Within harmonic transition-state theory on RPBE//rev-vdW-DF2, the reaction of adsorbed H2 with adsorbed Cl to form adsorbed HCl and adsorbed H on ruthenium (0001) (remark: probably too high; only an estimate, as no saddle converged) is found to have a log10 of the forward reaction rate per site in s⁻¹ at unit coverages and 200 °C of 1.9, a log10 of the forward reaction rate per site in s⁻¹ at unit coverages and 300 °C of 4.1, a log10 of the forward reaction rate per site in s⁻¹ at unit coverages and 400 °C of 5.6 and a log10 of the reverse rate coefficient in s⁻¹ per surface site at 300 °C, for unit coverages of the reacting species of 13.1.
the reaction PhEt* + O* → cyclo[C(CHCH3)CHCHCHCHCH]* + OH* on Mo(321) (PhEt: ethylbenzene) was studied in harmonic transition-state theory on r2SCAN+rVV10//rev-vdW-DF2 (remark: the same calculation in rev-vdW-DF2 missed its lab check on barriers), where its log10 of the forward reaction rate per site in s⁻¹ at unit coverages and 200 °C equals 0.8, its log10 of the forward reaction rate per site in s⁻¹ at unit coverages and 300 °C equals 2.9, its log10 of the forward reaction rate per site in s⁻¹ at unit coverages and 400 °C equals 4.3 and its log10 of the reverse rate coefficient in s⁻¹ per surface site at 300 °C, for unit coverages of the reacting species equals 0.7.